Computed values

Task: estimate the PBEsol result for the band of the rock of CH3 bonded to C (mixed with the twist of CH2 bonded to C and Si; wag of CH2 bonded to C and Si; the higher in wavenumber of 2 such; one mode per cell) at the reacting site before the step O-H* + O-Si(nPr)Cl2* → (O)2Si(nPr)Cl* + HCl (earlier: Si(nPr)Cl3 binds at O-H and loses Cl as HCl) on a-SiO2 with 4.1 surface OH sites per nm² (cell covering 1.5 square nanometres) (remark: not checked against measurements; one small patch, and a learned potential made the glass; rough, from few k-points).
Answer: in-plane IR intensity per cell (x + y) 3.7 km/mol

Q: What does rev-vdW-DF2 give for the band of the rock of NH2 bonded to Si (one mode per cell) at the reacting site before the step N-HfCl2(NH2)* + NH3 → N-HfCl(NH2)2* + HCl (earlier: HfCl4 binds at N-H and loses Cl as HCl, then NH3 replaces the grafted group's Cl with NH2, releasing HCl) on NH2/NH-terminated β-Si3N4(0001) (6.0 NH2 nm⁻², 6.0 NH nm⁻²) (cell covering 1.5 square nanometres) (remark: not checked against measurements; less sure, as it couples to atoms that were held)?
A: The infrared band strength per cell for out-of-plane polarisation is 0.1 km/mol.

Q: What does PBEsol give for the band of the symmetric stretch of H bonded to B and Ru (the higher in wavenumber of 2 such; one mode per cell) at the reacting site after the step BH3 → BH2* + H* on Ru(0001) (clean) (cell covering 1.0 square nanometres) (remark: not checked against measurements; the product may have lower forms)?
A: The infrared band strength per cell for out-of-plane polarisation is 0.0 km/mol.

Q: What does rev-vdW-DF2 give for the band of the umbrella of CH3 bonded to C (mixed with the wag of CH2 bonded to C and N; 3 modes per cell) at the reacting site after the step O-H* + Hf(NEtMe)4 → O-Hf(NEtMe)3* + HNEtMe on 2×1-reconstructed (100) face of silicon with each row consisting of identically oriented OH–Si–Si–H dimers (cell covering 1.2 square nanometres) (remark: not checked against measurements; the product may have lower forms)?
A: The infrared band strength per cell for out-of-plane polarisation is 5.6 km/mol.